Calculated properties

TaFePd6(001) slab (No. 123)
functional: DFT-r2SCAN
surface energy: 1.67 J/m2

Ca2Al3Si (R-3m), (10-17) surface
functional: DFT-r2SCAN
surface energy: 0.90 J/m2